Simulation summary

formula  symmetry  case  theory  remark  result  lab value
HfTiPdZn  No. 123  4/4 SL  MACE-MPA-0 (machine-learned potential)  -  heat of formation -0.37 eV atom⁻¹  -
rutile HfO2  P42/mnm  -  WC  -  theoretical band gap 3.94 eV  HfO2 (phase not stated): band gap 5.8 eV (approximate value)
AlInGa2Sb4  P-4m2  1 + 1 superlattice  PET-OMat-S (machine-learned potential)  -  bulk elastic modulus 42 GPa  -
WSSe  -  sheet  PBE+D3(BJ)  doubtful  IP 5.77 eV  -
InS  -  2D slab, bilayer, 180° twist, S on top of In  PBE+D3(BJ)  -  bilayer E_bind per unit area 0.282 J/m2  -
Al3PSbAs  Pmm2  1 + 1 superlattice  DFT (PBEsol)  -  polycrystalline shear wave velocity 3.221 km/s; Debye temperature derived from elastic moduli 370.6 K  -
BiSbSe2Te  -  2D slab, 2L, parallel orientation, Se eclipsing Se  r2SCAN+D3(BJ)  -  electron affinity χ 4.65 eV  -
BaCaZr2O6  No. 38  -  DFT (PBEsol)  -  theoretical band gap 3.35 eV  -